{"compound": "Mg3 Se4 Sn1", "space_group": "Cmmm", "method": "r2SCAN meta-GGA", "calculated smallest direct gap [eV]": 1.829}
{"compound": "Ca1 O4 Sr3", "space_group": "Pm-3m", "method": "RPA@r2SCAN", "energy of formation [eV per atom]": -3.05}
{"compound": "N3 Sc1 W1", "space_group": "P2_1/m", "method": "DFT (PBEsol)", "remark": "doubtful", "mean electronic relative permittivity": 8.920, "long-wavelength refractive index (mean over directions)": 2.987}
{"compound": "Si1 Ta2", "space_group": "P-3m1", "method": "MACE-MPA-0 (machine-learned potential)", "volume [Å³ per atom]": 16.9}
{"compound": "Ti4AuZn", "space_group": "P4/mmm", "method": "LAK", "calculated band gap [eV]": 0.00}
{"compound": "C1 Hf2 Zr2", "space_group": "P4/mmm", "method": "r2SCAN meta-GGA", "volume [Å³ per atom]": 19.3}
{"compound": "Hf2 S2 Se4 Sn1", "space_group": "C2", "method": "optB88-vdW", "energy of formation [eV per atom]": -1.14}
{"compound": "Cu2 S4 Sn1 Zn1", "space_group": "P-42m", "system": "-2.4% (001) biaxial strain", "method": "DFT (PBEsol)", "calculated band gap [eV]": 0.00}